First-principles data

At the scalar-relativistic r²SCAN level, an isolated pair of neutral Al and Te atoms (lowest electronic state found, head-on collision, by centre-of-mass energy) (remark: not checked against measurements) shows an apsis of the collision at 1 eV of 1.828 Å, an apsis of the collision at 3 eV of 1.749 Å, an apsis of the collision at 10 eV of 1.580 Å, an apsis of the collision at 30 eV of 1.337 Å, an apsis of the collision at 100 eV of 1.031 Å and an apsis of the collision at 300 eV of 0.790 Å.
At the scalar-relativistic r²SCAN level, the Be–Zr pair (neutral atoms, isolated) (lowest state found, impact parameter b = 0, vs. E_cm) (remark: not checked against measurements; r2SCAN's free Zr atom has a configuration that isn't the lowest in CCSD(T)) shows an apsis of the collision at 1 eV of 1.784 Å, an apsis of the collision at 3 eV of 1.583 Å, an apsis of the collision at 10 eV of 1.274 Å, an apsis of the collision at 30 eV of 1.029 Å and an apsis of the collision at 100 eV of 0.770 Å.
According to scalar-relativistic PBE0, the Sc–Pt pair (neutral atoms, isolated) (lowest state found, impact parameter b = 0, vs. E_cm) (remark: not checked against measurements) has an apsis of the collision at 300 eV of 0.852 Å, an apsis of the collision at 1000 eV of 0.632 Å and an apsis of the collision at 3000 eV of 0.4496 Å.
At the scalar-relativistic ωB97M-V level, an isolated pair of neutral Ga and Ru atoms (lowest electronic state found, head-on collision, by centre-of-mass energy) (remark: not checked against measurements) shows an apsis of the collision at 1000 eV of 0.615 Å and an apsis of the collision at 3000 eV of 0.4434 Å.
At the scalar-relativistic PBE0 level, the Ar–Ge pair (neutral atoms, isolated) (lowest state found, impact parameter b = 0, vs. E_cm) (remark: not checked against measurements) shows an apsis of the collision at 1000 eV of 0.518 Å and an apsis of the collision at 3000 eV of 0.3449 Å.
According to scalar-relativistic Hartree-Fock, the Co–As pair (neutral atoms, isolated) (lowest state found, impact parameter b = 0, vs. E_cm) (remark: not checked against measurements) has an apsis of the collision at 3000 eV of 0.3895 Å.
According to scalar-relativistic r²SCAN, the Mg–I pair (neutral atoms, isolated) (lowest state found, impact parameter b = 0, vs. E_cm) (remark: not checked against measurements) has an apsis of the collision at 1000 eV of 0.535 Å and an apsis of the collision at 3000 eV of 0.3588 Å.
At the scalar-relativistic LDA level, the Mg–Ru pair (neutral atoms, isolated) (lowest state found, impact parameter b = 0, vs. E_cm) (remark: not checked against measurements) shows an apsis of the collision at 1 eV of 1.803 Å, an apsis of the collision at 3 eV of 1.686 Å, an apsis of the collision at 10 eV of 1.472 Å, an apsis of the collision at 30 eV of 1.232 Å, an apsis of the collision at 100 eV of 0.971 Å and an apsis of the collision at 300 eV of 0.729 Å.
At the scalar-relativistic ωB97M-V level, the Hf–Os pair (neutral atoms, isolated) (lowest state found, impact parameter b = 0, vs. E_cm) (remark: not checked against measurements; lacks spin-orbit coupling, which matters here) shows an apsis of the collision at 1 eV of 1.714 Å, an apsis of the collision at 3 eV of 1.666 Å, an apsis of the collision at 10 eV of 1.557 Å, an apsis of the collision at 30 eV of 1.401 Å and an apsis of the collision at 100 eV of 1.186 Å.
At the scalar-relativistic MP2 level, an isolated pair of neutral Mn and Lu atoms (lowest electronic state found, head-on collision, by centre-of-mass energy) (remark: not checked against measurements) shows an apsis of the collision at 100 eV of 1.024 Å and an apsis of the collision at 300 eV of 0.829 Å.
At the scalar-relativistic MP2 level, the Pd–Sn pair (neutral atoms, isolated) (lowest state found, impact parameter b = 0, vs. E_cm) (remark: not checked against measurements) shows an apsis of the collision at 1000 eV of 0.712 Å.
According to scalar-relativistic Hartree-Fock, the Pb–Bi pair (neutral atoms, isolated) (lowest state found, impact parameter b = 0, vs. E_cm) (remark: not checked against measurements; lacks spin-orbit coupling, which matters here) has an apsis of the collision at 1 eV of 2.420 Å, an apsis of the collision at 3 eV of 2.204 Å, an apsis of the collision at 10 eV of 1.925 Å, an apsis of the collision at 30 eV of 1.654 Å and an apsis of the collision at 100 eV of 1.357 Å.